Calculated properties

## CoCp2 adsorbed on α-quartz SiO2(0001) with 9.7 geminal silanols per nm², 0.70 intact molecules per nm²
r²SCAN+rVV10 results
nearest nonbonded approach of adsorbate Co to surface H: 2.64 Å
maximum change in Co–C bond length upon adsorption: 0.065 Å
largest C-C bond length change upon adsorption: -0.029 Å

## CoCp(CO)2 adsorbed on Si0.5Ge0.5(100)-(2×1), with one H on each dimer atom, 0.82 intact molecules per nm²
r²SCAN+rVV10 results
remark: one random arrangement of the alloy
nearest nonbonded approach of adsorbate Co to surface H: 3.15 Å
maximum change in Co–C bond length upon adsorption: 0.017 Å
largest C-C bond length change upon adsorption: 0.011 Å